Within transition-state theory on HSE06-D3(BJ)//r2SCAN+rVV10 with a CCSD(T) cluster correction, the etch step (*Ge)(*GeH)2GeH + MeOH(g) → (*Ge)(*GeH)2Ge(OCH3) + H2(g) (MeOH replacing H) on (110)-oriented germanium in which every top surface atom carries one H atom (1.36 nm² cell) (remark: r2SCAN+rVV10 missed its lab check on barriers) is found to have a log10(r/s⁻¹) for barrier crossing per vacant site from the gas at 1 Torr and 25 °C of -27.0, a log10(r/s⁻¹) for barrier crossing per vacant site from the gas at 1 Torr and 250 °C of -14.4, a log10(r/s⁻¹) for barrier crossing per vacant site from the gas at 1 Torr and 600 °C of -7.5, a log₁₀[k(25 °C)/s⁻¹] for reaction from the adsorbed complex of -20.1 and a log₁₀[k(250 °C)/s⁻¹] for reaction from the adsorbed complex of -6.5. Within transition-state theory on RPBE//r2SCAN+rVV10, the reaction H2(g) + Cl* → H* + HCl(g) (exchange with a surface group; the two bonds swap partners) at a surface Si atom on Cl-terminated Si(110) (1.25 nm² cell) (remark: not checked against measurements; a higher saddle may lie on the way; includes the strain of a crowded layer) is found to have a log10(rate/s⁻¹) per free site from the gas at 1 Torr, 400 °C of -11.3, a log10(rate/s⁻¹) per free site from the gas at 1 Torr, 600 °C of -7.8, a log10(rate/s⁻¹) per free site from the gas at 1 Torr, 800 °C of -5.6 and a log10(rate/s⁻¹) per free site from the gas at 1 Torr, 1000 °C of -4.0. Within transition-state theory on RPBE//r2SCAN+rVV10, the etch step (*O)3Si(OH) + HF(g) → (*O)3SiF + H2O(g) (HF replacing OH, with a neighbouring group of the surface as the proton's relay) on amorphous SiO2 with 4.1 OH per nm² (at a site where one Si atom starts bonded to O at 1.60, O at 1.63, O at 1.64, O at 1.64 Å, 1.45 nm² cell) (remark: r2SCAN+rVV10 missed its lab check on barriers; one patch of a glass that a learned potential made; one site of one small amorphous model; the surface is metastable, as it has a lower form) is found to have a log10(rate/s⁻¹) per free site, from the gas at 1 Torr and 25 °C of -22.2, a log10(rate/s⁻¹) per free site, from the gas at 1 Torr and 250 °C of -12.1, a log10(rate/s⁻¹) per free site, from the gas at 1 Torr and 600 °C of -6.7 and a log10 of the rate coefficient in s⁻¹ for crossing the activation barrier from the adsorbed state, 25 °C of -14.3. Within transition-state theory on RPBE//r2SCAN+rVV10, the ligand transfer F* + Zn(CH3)2 → CH3* + ZnF(CH3), which hands CH3 to a top Hf atom (originally bonded to 5 F and 3 O) on F-covered monoclinic HfO$_{2}$($\bar{1}$11), 18.3 F atoms/nm² (1.31 nm² cell) (remark: r2SCAN+rVV10 missed its lab check on barriers; a lower path may exist; the products lie above the transition state; the starting site has a lower form; the surface is metastable, as it has a lower form) is found to have a log10(rate/s⁻¹) per free site, from the gas at 1 Torr and 150 °C of -16.9, a log10(rate/s⁻¹) per free site, from the gas at 1 Torr and 250 °C of -13.5 and a log10(rate/s⁻¹) per free site, from the gas at 1 Torr and 350 °C of -11.1. The reaction SiHCl3(g) → SiHCl2* + Cl* (dissociative adsorption; SiHCl2 goes to the C atom and Cl to the Si atom) at the two atoms of one dimer (bare Si and bare C) on otherwise hydrogen-covered silicon (001)-(2×1) surface (2.36 nm² cell) was studied in transition-state theory on rev-vdW-DF2//r2SCAN+rVV10 (remark: r2SCAN+rVV10 missed its lab check on barriers), where its log10(rate/s⁻¹) per free site from the gas at 1 Torr, 400 °C equals 1.8, its log10(rate/s⁻¹) per free site from the gas at 1 Torr, 600 °C equals 1.8, its log10(rate/s⁻¹) per free site from the gas at 1 Torr, 800 °C equals 1.8, its log10(rate/s⁻¹) per free site from the gas at 1 Torr, 1000 °C equals 1.8, its lg(k/s⁻¹), adsorbed state → TS, at 400 °C equals 10.2 and its lg(k/s⁻¹), adsorbed state → TS, at 600 °C equals 10.6. Within transition-state theory on HSE06-D3(BJ)//r2SCAN+rVV10, the reaction SiCl2(g) + Cl* → SiCl3* (insertion in a surface bond) at a surface Ge atom next to Ge on Cl/Si(001)-(2×1) (2.36 nm² cell) (remark: not checked against measurements) is found to have a log10(rate/s⁻¹) per free site from the gas at 1 Torr, 400 °C of 2.1, a log10(rate/s⁻¹) per free site from the gas at 1 Torr, 600 °C of 2.0, a log10(rate/s⁻¹) per free site from the gas at 1 Torr, 800 °C of 2.0, a log10(rate/s⁻¹) per free site from the gas at 1 Torr, 1000 °C of 1.9, a lg(k/s⁻¹), adsorbed state → TS, at 400 °C of 10.2 and a lg(k/s⁻¹), adsorbed state → TS, at 600 °C of 10.6. Within transition-state theory on r2SCAN+rVV10, the etch step (*N)3SiF + H2O(g) → (*N)2SiF(OH) + *NH (H2O breaking the Si-N back bond) on a-Si$_{3}$N$_{4}$ with 4.3 NH$_{2}$/nm² and 4.3 NH/nm² (at the Si that starts bonded to F at 1.61, N at 1.74, N at 1.74 and N at 1.75 Å, whose 1.74 Å bond breaks, 1.16 nm² cell) (remark: this method missed its lab check on barriers; a lower path may exist; its edge-sharing tetrahedra may be unusually reactive; one patch of a glass that a learned potential made; one site of one small amorphous model; the surface is metastable, as it has a lower form) is found to have a log10(r/s⁻¹) for barrier crossing per vacant site from the gas at 1 Torr and 25 °C of -23.3, a log10(r/s⁻¹) for barrier crossing per vacant site from the gas at 1 Torr and 250 °C of -12.5, a log10(r/s⁻¹) for barrier crossing per vacant site from the gas at 1 Torr and 600 °C of -6.6, a log₁₀[k(25 °C)/s⁻¹] for reaction from the adsorbed complex of -23.0, a log₁₀[k(250 °C)/s⁻¹] for reaction from the adsorbed complex of -8.1 and a log₁₀[k(600 °C)/s⁻¹] for reaction from the adsorbed complex of -0.2. Within transition-state theory on rev-vdW-DF2//r2SCAN+rVV10, the reaction Al(CH3)3(g) + H* → Al(CH3)2* + CH4(g) (exchange with a surface group; the molecule's C atom bonds to the surface group's H atom, and the rest of the molecule stays on the surface) at a surface Ga atom on H-terminated GaN(0001) (H on three top atoms in four, 1.05 nm² cell) (remark: not checked against measurements; other bonds change too) is found to have a log10(rate/s⁻¹) per free site from the gas at 1 Torr, 700 °C of -3.5, a log10(rate/s⁻¹) per free site from the gas at 1 Torr, 900 °C of -2.9 and a log10(rate/s⁻¹) per free site from the gas at 1 Torr, 1100 °C of -2.5. The reaction H2O → OH* + H* (dissociative adsorption) on Mo(110), with half a layer of O in threefold hollows (2×1) (1.12 nm² cell) was studied in transition-state theory on rev-vdW-DF2//r2SCAN+rVV10 (remark: r2SCAN+rVV10 missed its lab check on barriers), where its log10(rate/s⁻¹) per free site from the gas at 1 Torr, 400 °C equals 4.7, its lg(k/s⁻¹), adsorbed state → TS, at 100 °C equals 9.0, its lg(k/s⁻¹), adsorbed state → TS, at 200 °C equals 9.6, its lg(k/s⁻¹), adsorbed state → TS, at 300 °C equals 10.1 and its lg(k/s⁻¹), adsorbed state → TS, at 400 °C equals 10.4.